Within PET-OMAD-S (machine-learned potential), NbTiGe2 [Cmmm] is found to have a formation energy from the elements of -0.4 eV/atom. Within DFT (PBE), B3As3N8 [Pm] (remark: doubtful) is found to have a formation energy from the elements of 0.2 eV/atom. Within SevenNet-l3i5 (machine-learned potential), KLuSn2O6 [Amm2] is found to have a formation energy from the elements of -2.0 eV/atom. Within rSCAN, Mo4SSeTe6 [P3m1] (remark: doubtful: it includes the strain energy of another functional's geometry) is found to have a formation energy from the elements of -0.4 eV/atom. Within vdW-DF-C09, 4H-SiC [P63mc] (P63mc starting geometry) is found to have a formation energy from the elements of -0.3 eV/atom. In experiments on it, the formation enthalpy is -66.6 kJ/mol (4H). Within optB86b-vdW, HfTiRuN3 [P3m1] (remark: doubtful: it includes the strain energy of another functional's geometry) is found to have a formation energy from the elements of -1.2 eV/atom. TaPtSi2 [Pmn21] was studied in DFT (PBEsol), where its formation energy from the elements equals -0.4 eV/atom. Within optB88-vdW, MoSeTe [P3m1] (remark: doubtful: it includes the strain energy of another functional's geometry) is found to have a formation energy from the elements of -0.4 eV/atom. Within MACE-MPA-0 (machine-learned potential), Mn6ZnGeC2 [P4/mmm] is found to have a formation energy from the elements of -0.1 eV/atom. SrFe2As2 [I4/mmm] was studied in rSCAN (remark: doubtful: it includes the strain energy of another functional's geometry), where its formation energy from the elements equals -0.4 eV/atom. Hf3InN4 [Pm-3m] was studied in DFT (r2SCAN), where its formation energy from the elements equals -1.3 eV/atom. In3Al [P-6m2] was studied in DFT (PBE), where its formation energy from the elements equals 0.1 eV/atom. Ca2Zn3Si [R-3m] was studied in PET-OMAD-S (machine-learned potential), where its formation energy from the elements equals -0.3 eV/atom. TiSiC2 [P3m1] (ordered, space group P3m1, 38% unlike pairs) was studied in DFT (PBEsol) (remark: doubtful: it includes the strain energy of another functional's geometry), where its formation energy from the elements equals -0.1 eV/atom. Within rev-vdW-DF2, Ni2PCl [P4mm] is found to have a formation energy from the elements of -0.2 eV/atom. Within DFT (LDA), Cr2W3N5 [P-6m2] (remark: doubtful: it includes the strain energy of another functional's geometry) is found to have a formation energy from the elements of -0.6 eV/atom.